According to r²SCAN+rVV10, Si dangling-bond defect of the Si_2O≡Si type near the interface of SiO₂ on Si(001) (1.2 Å into the Si from interface 1, total charge 0, reaction: Si-H + HCl → Si-Cl + H2) (remark: one path at one site in one model; not checked against measurements) has an energy of the activated complex (ref. charge-neutral passivated site alone and free HCl) of 1.12 eV, a ΔE of the final state (reference: passivated site alone at q = 0 and free HCl) of -1.12 eV and a reaction energy for infinitely separated reactants and products of -1.00 eV.